First-principles data

| compound | symmetry | theory | remark | result |
|---|---|---|---|---|
| triclinic Sc15RuW16N48 (scandium ruthenium tungsten nitride) | #1 | DFT (r2SCAN) | the magnetic order is undecided | net magnetic moment μ 0.01 μB per atom |
| Tm2Mo2C3 | C2/m | DFT (r2SCAN) | - | bulk elastic modulus 173 GPa |
| monoclinic SbAs3Se6 | #11 | an optimally tuned hybrid (PBE-based) | - | tuned short-range Fock exchange fraction α 21.7 %; second central moment of the Wannier function used in the tuning procedure 3.54 Å² |
| orthorhombic RbCuO2 (rubidium copper oxide) | #63 | evGW0 from r2SCAN | - | evGW0 direct band gap 4.29 eV |